{"formula": "thermal ALD of Rh on Rh(211) from Rh(acac)3, then N2H4", "case": "doses: 10 Pa for 2 s then 100 Pa for 10 s, with 5 s purges, acac: acetylacetonate", "xc": "a mean-field microkinetic model on r2SCAN+rVV10//rev-vdW-DF2 (worse than guessing on published processes)", "remark": "this model missed its lab check; every site acts as a step edge in the model; the model has no sink for the precursor's carbon, so any that stays limits growth; no sign that the precursor is stable; the slab's lower magnetic state isn't used", "highest temperature of the ALD window (scanned from 50 to 400 °C) [°C]": 400}